When a substitutional Fe impurity at the Y site (Fe_Y) in cubic yttrium oxide (Ia-3, cubic) (+2 charge state, spin-3/2, at the Y site with 6 O neighbors at an average distance of 2.28 Å, near-S6 symmetry) is calculated with r²SCAN on HSE06 geometries, the N↑ − N↓ summed over all Fe atoms is 2.86 electrons, the N↑ − N↓ summed over all O atoms is 0.11 electrons and the N↑ − N↓ summed over all Y atoms is 0.03 electrons.